DFT results

At the ωB97M-V//PBE0-D3(BJ) level, gaseous CdBr shows a ground-state spin multiplicity (2S+1) of 2. At the HSE06+D3(BJ) level, an O vacancy in the near-interface region of amorphous SiO2 on a single MoS2 layer (d = 1.8 Å from interface 1 into a-SiO2, local coordination 2 × Si) (remark: one site in one model; includes a wider rearrangement of the stack; not converged with the cell's size; this method missed its lab check) shows a thermodynamic charge transition level ε(+2/0) relative to the valence band maximum of monolayer MoS2 of 0.52 eV, a transition level below conduction band of monolayer MoS2 (+2/0) of 1.60 eV, an ε(+2/0) − E_VBM, a-SiO2 of 3.23 eV and a thermodynamic transition level (+2/0), energy below the conduction band minimum of amorphous SiO2 of 4.24 eV. According to LAK on r2SCAN geometries, an O atom (bonded to 2 Ga; 2.91 Å from the defect) at an O vacancy holding one H (charge -1; as H on metal; the missing O was bonded to 3 Ga; nearest metals Ga at 1.8 Å, Ga at 2.4 Å, Ga at 2.5 Å, Ga at 2.6 Å and Zn at 3.0 Å) in Ga-Zn-O in the amorphous phase (Ga:Zn at. ratio 2:1) (remark: such values missed their lab check; a learned potential made the glass; metals trap two of the electrons, and in HSE06 such forms are almost never as stable as charge +1) has an electric quadrupole coupling constant C_Q of the O-17 nucleus of -4.93 MHz. At the LAK on r2SCAN geometries level, an O atom (bonded to 2 In and 1 Ga; 2.89 Å from the defect) at an O vacancy holding one H (charge +1; as H on metal; the missing O was bonded to 2 Ga and 1 Zn; nearest metals Ga at 1.8 Å, Zn at 2.0 Å, Ga at 2.8 Å, In at 2.9 Å and In at 3.4 Å) in non-crystalline InGaZnO4 (remark: such values missed their lab check; a learned potential made the glass; includes a lasting rearrangement of the glass) shows an electric quadrupole coupling constant C_Q of the O-17 nucleus of -4.90 MHz.